Computed values

When a (001) slab of CsVSe₂ in C2/c (8.0 Å slab) is calculated with LDA, the ionisation energy is 3.66 eV.
We ran WC on a neutral vacancy on the lanthanum sublattice (site 2 of 2) in C-type La₂O₃ (40-atom simulation cell, La-rich chemical potentials) (remark: doubtful: it includes the strain energy of another functional's geometry) and found that its E_form is 13.21 eV.
When Y₂CoAl₄Ge₂ in I4/mmm is calculated with SevenNet-0 (machine-learned potential), the arithmetic mean of the Voigt and Reuss shear moduli is 25.66 GPa, the polycrystalline Young's modulus (Hill) is 70.07 GPa, the single-crystal elastic constant C11 is 130.0 GPa, the single-crystal elastic constant C12 is 75.51 GPa, the single-crystal elastic constant C13 is 61.71 GPa and the single-crystal elastic constant C33 is 123.8 GPa.
When the (100) surface of CsNa2TaS4 in I-42m (3.6 Å film) is calculated with PBEsol, the ionisation energy is 5.61 eV.
When the (110) surface of Pd4SiP in I41/amd (6.0 Å film) is calculated with PBEsol, the γ_surf is 1.17 J/m^2.
When Sb substituting for Se (site 1 of 6) in Cd4GeSe6 in Cc (1 in 24) is calculated with r2SCAN+rVV10 (remark: doubtful), the net spin magnetic moment per cell is 0.333 μB and the largest local spin magnetic moment μ_spin is 0.087 μB.
When Cs₂CuAuBr₆ in I4/mmm is calculated with r2SCAN+rVV10, the directional harmonic mean hole mass ⟨1/m_h*⟩⁻¹ is 0.467 m_e.
When Nb substituting for Bi in GeBi2Te4 in R-3m (1 in 8) is calculated with vdW-DF-C09 (remark: doubtful: it includes the strain energy of another functional's geometry), the ΔE_sub is 0.91 eV.
When a sheet of PbClI in P3m1 (4 layers) is calculated with vdW-DF-cx (remark: doubtful), the ionisation energy is 5.54 eV.
When a neutral vacancy on the zinc sublattice (14-fold site) in MgCu₂Zn₁₀ in P1̄ (26-site supercell, all Δμ = 0 relative to the elemental phases) is calculated with SevenNet-l3i5 (machine-learned potential), the E_form is 0.56 eV.
We ran HSE06 on CdF₂ in P4₂/mnm and found that its calculated bandgap is 4.98 eV. As measured, CdF2 (Fm-3m) has a band gap of 8.0 eV (approximate value).
We ran AM05 on a neutral vacancy on the phosphorus sublattice (site 1 of 2) in ordered Rb₀.₅Na₀.₅MgP in P4mm (24-site supercell, all Δμ = 0 relative to the elemental phases) (remark: doubtful: it includes the strain energy of another functional's geometry) and found that its E_form is 3.21 eV.